DFT results

* Ba2TiSe4 (No. 139), (100) surface plane, slab thickness = 7.4 Å: r²SCAN (remark: doubtful: the cell's symmetry or starting geometry may have kept it from a lower structure) electron affinity (EA) 4.15 eV
* PbCd2SeTe2 (No. 8), (010) surface plane, slab thickness = 11.3 Å: GGA-PBEsol electron affinity (EA) 3.61 eV
* KHS (Cmcm), (100) surface, 7.0 Å film: GGA-PBEsol electron affinity (EA) 1.36 eV
* Pb5SSe3Te (No. 8), (010) surface plane, slab thickness = 8.7 Å: HISS electron affinity (EA) 3.35 eV